Computed values

According to DFT (PBEsol), Nb$_{4}$PdAg in Cmmm (at the lattice parameters of Zr$_{4}$PdAg) (remark: without LO-TO splitting) has an ω$_{max}$(Γ) of 116 1/cm. At the DFT (PBEsol) level, SiSn in R$\bar{3}$m shows a DOS near E$_{F}$ (about ±0.2 eV) of 0.263 states/eV per atom and a mean Fermi velocity ⟨v$_{F}$⟩ of 4.712 10⁵ m/s. At the Stillinger-Weber (force field) level, Cd$_{3}$Hg$_{3}$Se$_{2}$Te$_{4}$ in Cm shows a mean atomic volume of 32 Å^3/atom. At the rMS-RPBEl level, HfNi$_{2}$B$_{2}$ in I4/mmm shows a calculated electronic band gap of 0.0 eV. According to PET-MAD-S 1.6 (machine-learned potential), Hf$_{3}$TaPd$_{2}$Sb$_{6}$ in Fmm2 has a ΔE$_{f}$ of -0.4 eV/atom. At the DFT (LDA) level, Sn3Hg2PbS6 in P-31m shows a mean atomic volume of 23 Å^3/atom. According to r²SCAN-L, Ta$_{3}$Nb$_{3}$CN$_{2}$ in P3m1 has a ΔE$_{f}$ of -0.8 eV/atom. At the hybrid DFT (HSE06) level, Mg$_{4}$RhCu in I422 shows a lowest Γ-point phonon frequency excluding acoustic modes (imaginary reported as negative) of 104.7 1/cm. According to PET-MAD-S 1.6 (machine-learned potential), BaWS$_{4}$ in I4$_{1}$/amd has a mean atomic volume of 32 Å^3/atom. According to hybrid DFT (HSE06), YCoAl$_{2}$ in Cmcm (+1.5% [100] uniaxial strain) (remark: without LO-TO splitting) has an ω$_{max}$(Γ) of 343 1/cm. According to SCAN, LaBiO$_{3}$ in R$\bar{3}$ (at 2 gigapascals) has a calculated lowest direct band-gap energy E$_{dir}$ of 3.058 eV. At the DFT (PBEsol) level, BaNi2P2 in I4/mmm (at 3 GPa) shows a DOS near E$_{F}$ (about ±0.2 eV) of 0.727 states/eV per atom.